Simulation summary

Within transition-state theory on rev-vdW-DF2//r2SCAN+rVV10 (no better than guessing on published processes), the initial uptake of bis(tert-butylimido)bis(dimethylamido)molybdenum after the inhibitor (dimethylamino)trimethylsilane (100 Pa; a full layer wherever it stays) on bare W(110) vs. amorphous Si<sub>3</sub>N<sub>4</sub> (4.3 nm⁻² NH<sub>2</sub>, 4.3 nm⁻² NH) (10 Pa precursor partial pressure) (remark: this method missed its lab check on sticking probabilities; first steps on ideal surfaces, not a film's selectivity; one patch of a glass that a learned potential made; the slab has a lower form; this approach missed its lab check on selectivity; uptake on W(110) may be too low) is found to have a log10 of the uptake selectivity for W(110) over Si<sub>3</sub>N<sub>4</sub> (ratio of rates) at 150 °C of -23.8, a log10 of the uptake selectivity for W(110) over Si<sub>3</sub>N<sub>4</sub> (ratio of rates) at 250 °C of -19.5 and a log10 of the uptake selectivity for W(110) over Si<sub>3</sub>N<sub>4</sub> (ratio of rates) at 350 °C of -17.6.